crystal; symmetry; system; theory; specific surface energy [J/m2]
Cs6Ta5ReOCl4F30; P1; (141) surface; r2SCAN+rVV10; 0.18
BaZn2Sb2(012); Pnma; -; r2SCAN+rVV10; 0.68